DFT results

* [Al(NMe2)3]2 adsorbed on bare Cu(111), coverage 0.67 × 10¹⁴ cm⁻², molecular state: r2SCAN+rVV10 distortion energy of the surface on adsorption 0.30 eV, distortion energy of the adsorbate, E_dist,ads 1.02 eV, interaction energy of the deformed adsorbate and surface -2.66 eV, nonlocal correlation contribution to the adsorption energy (dispersion) -1.13 eV
* amorphous InGaZnO4, Zn atom (neighbours O at 1.93, 1.99 and 2.09 Å; H at 1.68 Å; nearest metal Ga at 3.09 Å; 1.68 Å from the defect) at interstitial H (charge -1; as H on metal; nearest metals Zn at 1.7 Å, Ga at 1.7 Å, Zn at 2.7 Å, Ga at 3.2 Å and Ga at 3.2 Å): r2SCAN ΔSCF (remark: not checked against measurements; a learned potential made the glass; usually not the lowest form at this charge; without the cell's charged background, about 0.2 eV higher per unit of positive charge) ΔBE(Zn 2p) relative to the Zn mean in the defect-free film -0.02 eV
* Sc(cyclo[C(CH2)CHCHCHCH])(MeCp)2 adsorbed on Al/Sc-terminated Al3Sc(111): r2SCAN+rVV10//rev-vdW-DF2 (remark: the same calculation in rev-vdW-DF2 missed its lab check; a bond is so stretched that an adsorbate may be little more than its pieces) formation energy with Sc(s), CH₄(g) and H₂(g) as reference states 16.97 eV
* ZnTe, Clᵢ center: r2SCAN+rVV10 with HSE06 band edges (remark: a lower state may be missing; spin-orbit coupling matters here, and is left out) trap level Et − Ev (+1/-1) 0.88 eV, trap depth Ec − Et (+1/-1) 1.44 eV